DFT results

wurtzite AlN doped with 8.33% Y on the cation sites ((0001) layer biaxially strained by +1%, one Al$_{44}$Y$_{4}$N$_{48}$ quasirandom cell, no configurational averaging) was studied in r²SCAN+rVV10 (remark: not checked against measurements), where its open-circuit longitudinal sound velocity along the c axis equals 9.97 km/s.
wurtzite GaN doped with 16.7% La on the cation sites ((0001) layer biaxially strained by +1%, one Ga$_{40}$La$_{8}$N$_{48}$ quasirandom cell, no configurational averaging) was studied in DFT (PBEsol) (remark: not checked against measurements), where its open-circuit longitudinal sound velocity along the c axis equals 6.60 km/s.
(Mg, Hf)-codoped w-AlN with Mg on 16.7% and Hf on 16.7% of cation sites (zero stress, one Al$_{32}$Mg$_{8}$Hf$_{8}$N$_{48}$ special quasirandom structure (SQS)) was studied in hybrid DFT (HSE06), where its open-circuit longitudinal sound velocity along the c axis equals 7.68 km/s.
Within r²SCAN+rVV10, wurtzite GaN doped with 8.33% Sc on the cation sites ((0001) layer biaxially strained by +1%, one Ga$_{44}$Sc$_{4}$N$_{48}$ quasirandom cell, no configurational averaging) (remark: not checked against measurements) is found to have an open-circuit longitudinal sound velocity along the c axis of 7.72 km/s.
wurtzite AlN doped with 33.3% La on the cation sites ((0001) layer biaxially strained by +3%, one Al$_{32}$La$_{16}$N$_{48}$ quasirandom cell, no configurational averaging) was studied in DFT (PBEsol) (remark: not checked against measurements), where its open-circuit longitudinal sound velocity along the c axis equals 6.83 km/s.
Within DFT (PBEsol), GaN (wurtzite) (at zero stress) (remark: not checked against measurements) is found to have an open-circuit longitudinal sound velocity along the c axis of 7.96 km/s.
Within DFT (LDA), wurtzite GaN with Zn on 16.7% of the cation sites and Si on 16.7% of the cation sites (stress-free, one quasi-random Ga32Zn8Si8N48 cell) (remark: not checked against measurements) is found to have an open-circuit longitudinal sound velocity along the c axis of 8.34 km/s.
Within hybrid DFT (HSE06), wurtzite GaN with Sc on 50% of the cation sites, with the dopants filling adjacent basal planes in turn (stress-free, Ga24Sc24N48 cell) (remark: not checked against measurements) is found to have an open-circuit longitudinal sound velocity along the c axis of 7.51 km/s.
(Mg, Nb)-codoped w-GaN with Mg on 16.7% and Nb on 8.33% of cation sites (zero stress, one Ga$_{36}$Mg$_{8}$Nb$_{4}$N$_{48}$ special quasirandom structure (SQS)) was studied in r²SCAN+rVV10 (remark: not checked against measurements), where its open-circuit longitudinal sound velocity along the c axis equals 7.63 km/s.
wurtzite AlN with an In cation site fraction of 25% and every dopant column along c fully occupied (no external stress, supercell composition Al$_{36}$In$_{12}$N$_{48}$) was studied in DFT (PBEsol), where its open-circuit longitudinal sound velocity along the c axis equals 8.73 km/s.
Within DFT (LDA), (Ca, Ti)-codoped w-AlN with Ca on 8.33% and Ti on 8.33% of cation sites ((0001) layer biaxially strained by +1%, one Al$_{40}$Ca$_{4}$Ti$_{4}$N$_{48}$ quasirandom cell, no configurational averaging) (remark: not checked against measurements) is found to have an open-circuit longitudinal sound velocity along the c axis of 9.45 km/s.
(Mg, Zr)-codoped w-AlN with Mg on 16.7% and Zr on 16.7% of cation sites ((0001) layer biaxially strained by -3%, one Al$_{32}$Mg$_{8}$Zr$_{8}$N$_{48}$ quasirandom cell, no configurational averaging) was studied in DFT (LDA) (remark: not checked against measurements), where its open-circuit longitudinal sound velocity along the c axis equals 9.14 km/s.
Within DFT (LDA), wurtzite Al0.75Sc0.25N with Ga on 8.33% of the cation sites ((0001) film at +3% biaxial strain, one quasi-random Al32Sc12Ga4N48 cell) (remark: not checked against measurements) is found to have an open-circuit longitudinal sound velocity along the c axis of 8.33 km/s.
wurtzite GaN doped with 33.3% Gd on the cation sites ((0001) layer biaxially strained by -3%, one Ga$_{32}$Gd$_{16}$N$_{48}$ quasirandom cell, no configurational averaging) was studied in r²SCAN+rVV10 (remark: not checked against measurements), where its open-circuit longitudinal sound velocity along the c axis equals 6.19 km/s.
(Sr, Zr)-codoped w-AlN with Sr on 12.5% and Zr on 12.5% of cation sites (zero stress, one Al$_{36}$Sr$_{6}$Zr$_{6}$N$_{48}$ special quasirandom structure (SQS)) was studied in DFT (PBEsol), where its open-circuit longitudinal sound velocity along the c axis equals 8.12 km/s.
Within DFT (PBEsol), (Ca, V)-codoped w-AlN with Ca on 4.17% and V on 2.08% of cation sites (zero stress, one Al$_{45}$Ca$_{2}$VN$_{48}$ special quasirandom structure (SQS)) is found to have an open-circuit longitudinal sound velocity along the c axis of 10.27 km/s.